{"compound": "Zr2TiSi(001) surface", "space_group": "P42/n", "method": "r2SCAN meta-GGA", "electron work function [eV]": 3.70}
{"compound": "La5NSe4", "space_group": "I4/m", "system": "(310) surface", "method": "r2SCAN meta-GGA", "electron work function [eV]": 2.24}
{"compound": "Nb6O13(001) surface", "space_group": "C2/m", "method": "r2SCAN meta-GGA", "electron work function [eV]": 2.52}
{"compound": "Hf2W3Ru(10-17) surface", "space_group": "R-3m", "method": "r2SCAN meta-GGA", "electron work function [eV]": 3.92}
{"compound": "Gd5Rh11(110) surface", "space_group": "F-43m", "method": "r2SCAN meta-GGA", "electron work function [eV]": 3.29}
{"compound": "Sc2NbN3", "space_group": "I4/mmm", "system": "(001) surface", "method": "r2SCAN meta-GGA", "electron work function [eV]": 2.15}
{"compound": "La2Ni2Se(0001) surface", "space_group": "R-3m", "method": "r2SCAN meta-GGA", "electron work function [eV]": 4.54}
{"compound": "rocksalt scandium phosphide(100) surface", "method": "r2SCAN meta-GGA", "electron work function [eV]": 4.42}
{"compound": "LaWB4(010) surface", "space_group": "Pbam", "method": "r2SCAN+rVV10", "electron work function [eV]": 3.46}
{"compound": "Fe2Co", "space_group": "P-3m1", "system": "(01-11) surface", "method": "r2SCAN meta-GGA", "electron work function [eV]": 4.13}
{"compound": "Ti6Ru6OsAl(3-2-12) surface", "space_group": "R-3", "method": "r2SCAN meta-GGA", "electron work function [eV]": 4.60}
{"compound": "Ni3Al2Si2(01-18) surface", "space_group": "R-3m", "system": "spin polarisation off", "method": "r2SCAN meta-GGA", "electron work function [eV]": 4.77}
{"compound": "YHf2ZrN4", "space_group": "R-3m", "system": "(01-15) surface", "method": "r2SCAN meta-GGA", "electron work function [eV]": 2.36}
{"compound": "khatyrkite (copper dialuminide)", "system": "(101)-oriented surface", "method": "r2SCAN meta-GGA", "electron work function [eV]": 4.62}
{"compound": "Cu2HgSiO4(100) surface", "space_group": "Pmn21", "method": "r2SCAN meta-GGA", "electron work function [eV]": 5.63}
{"compound": "Lu2ZrN2", "space_group": "P-3m1", "system": "(0001) surface", "method": "r2SCAN+rVV10", "electron work function [eV]": 4.38}